Simulation summary

ferroelectric LiNbO₃, at 1.5 GPa by LDA (remark: doubtful) -> hole mass (harmonic mean over directions) 1.799 m_e
Hf3ZrO8 (space group Amm2), -0.8% uniaxial strain along [100] by optB88-vdW -> hole mass (harmonic mean over directions) 1.246 m_e, energy relative to the unstrained cell 0.499 meV/atom, uniaxial stress, positive in tension -1.844 GPa
trigonal Cs₂PdC₂ (space group P3̄m1) by PBEsol+SOC (remark: doubtful) -> hole mass (harmonic mean over directions) 0.625 m_e
trigonal TiSiO₄ (space group P3̄m1), at 2 GPa by LDA -> hole mass (harmonic mean over directions) 1.066 m_e
GaBP2 (space group R3m) by PBE -> hole mass (harmonic mean over directions) 0.261 m_e, shear modulus (Hill average) 77.93 GPa, Young's modulus (Hill average) 186.6 GPa, elastic constant C11 199.1 GPa, elastic constant C12 46.55 GPa
monoclinic VOF₃ (space group P2₁/c), -1.5% biaxial strain in the (010) plane by LDA -> hole mass (harmonic mean over directions) 5.958 m_e
alpha-cristobalite GaPO₄, +0.8% uniaxial strain along [010] by LDA -> hole mass (harmonic mean over directions) 3.379 m_e
monoclinic GeSi₂O₆ (space group C2) by PBEsol (remark: doubtful) -> hole mass (harmonic mean over directions) 3.416 m_e
GaAlP2 (space group Cm), +1.2% uniaxial strain along [010] by mBJ -> hole mass (harmonic mean over directions) 0.446 m_e
monoclinic Cd₂SeSO₈ (space group Pm) by PBE (remark: doubtful) -> hole mass (harmonic mean over directions) 2.181 m_e
GaBiO4 (space group P3121), -3% biaxial strain in the (0001) plane by PBE (remark: doubtful) -> hole mass (harmonic mean over directions) 2.148 m_e
trigonal Na₂PdC₂ (space group P3̄m1), +1.2% biaxial strain in the (0001) plane by GLLB-SC (remark: doubtful) -> hole mass (harmonic mean over directions) 0.810 m_e
monoclinic HfZr₂SiO₈ (space group Cm), on the lattice of HfZr2TiO8 by r²SCAN (remark: doubtful) -> hole mass (harmonic mean over directions) 8.024 m_e
HfZrO4 (space group Pc), +1% biaxial strain in the (010) plane by PBE -> hole mass (harmonic mean over directions) 1.807 m_e
tetragonal Ag₂Mg₂CS (space group P4mm), on the lattice of Na2Mg2CS by PBEsol -> hole mass (harmonic mean over directions) 0.327 m_e
K2NiF4-type K₂MnF₄ by r²SCAN+rVV10 (remark: doubtful) -> hole mass (harmonic mean over directions) 7.854 m_e
trigonal LaScO₃ (space group P3m1) by PBE -> hole mass (harmonic mean over directions) 1.909 m_e
orthorhombic WO₃ (space group Cmcm), +2.4% biaxial strain in the (010) plane by vdW-DF-cx (remark: doubtful) -> hole mass (harmonic mean over directions) 1.642 m_e
tetragonal Sr₂AlTaO₆ (space group P4/mmm), +1.5% biaxial strain in the (110) plane by mBJ (remark: doubtful) -> hole mass (harmonic mean over directions) 1.496 m_e
tetragonal CsRbPb₂Br₆ (space group P4/mmm) by PBE+D3(BJ) -> hole mass (harmonic mean over directions) 0.142 m_e
ZrO2 (space group Pnma) by PBE -> hole mass (harmonic mean over directions) 2.081 m_e
GaAl2N3 (space group P3m1) by PBE -> hole mass (harmonic mean over directions) 0.714 m_e
Na3MnCPO7 (space group P21/m), -2% uniaxial strain along [001] by PBEsol (remark: doubtful) -> hole mass (harmonic mean over directions) 1.969 m_e
orthorhombic Hg₄GaVO₈ (space group F222) by PBE+D3(BJ) (remark: doubtful: the differences between the cells may be largely numerical noise or rounding) -> hole mass (harmonic mean over directions) 3.103 m_e
orthorhombic HgAsNI₂ (space group Amm2) by LDA -> hole mass (harmonic mean over directions) 0.669 m_e
trigonal ordered Al₀.₅Ga₀.₅N (space group P3m1), -1.5% uniaxial strain along [1-100], other dimensions held by optB86b-vdW -> hole mass (harmonic mean over directions) 0.604 m_e, energy relative to the unstrained cell 2.893 meV/atom, uniaxial stress, positive in tension -5.471 GPa
monoclinic LaLuTa₂O₈ (space group P2), on the lattice of YLuTa2O8 by SCAN (remark: doubtful: the cell isn't fully relaxed) -> hole mass (harmonic mean over directions) 2.021 m_e
orthorhombic HfZrGe₂O₈ (space group Pmmm), +2% biaxial strain in the (001) plane, other dimensions held by PBE -> hole mass (harmonic mean over directions) 2.139 m_e, energy relative to the unstrained cell 14.73 meV/atom, mean in-plane stress, positive in tension 9.717 GPa
orthorhombic AgCu₃O₂ (space group Cmce), +2% biaxial strain in the (001) plane by PBE -> hole mass (harmonic mean over directions) 0.448 m_e
hexagonal LiO, +0.5% uniaxial strain along [11-20] by r²SCAN (remark: doubtful) -> hole mass (harmonic mean over directions) 2.750 m_e
tetragonal HfZrTi₂O₈ (space group P422) by r²SCAN (remark: doubtful) -> hole mass (harmonic mean over directions) 2.734 m_e
orthorhombic BeBrCl (space group Pbam), -2% uniaxial strain along [001] by r²SCAN+rVV10 -> hole mass (harmonic mean over directions) 2.052 m_e, energy relative to the unstrained cell 1.993 meV/atom, uniaxial stress, positive in tension -1.198 GPa